Computed values

- δ-WN (P-6m2): SCAN (remark: doubtful: it includes the strain energy of another functional's geometry) total energy with respect to the Pnma structure 107.8 meV/atom
- VS (Fm-3m): SevenNet-0 (machine-learned potential) (remark: not the ground state) total energy with respect to the Pnma structure 344.1 meV/atom
- LaAu (R-3m): hybrid DFT (HSE06) (remark: doubtful: it includes the strain energy of another functional's geometry) total energy with respect to the Pnma structure 167.2 meV/atom
- NbNiSi (P4/nmm): vdW-DF-cx (remark: doubtful: it includes the strain energy of another functional's geometry) total energy with respect to the Pnma structure 40.51 meV/atom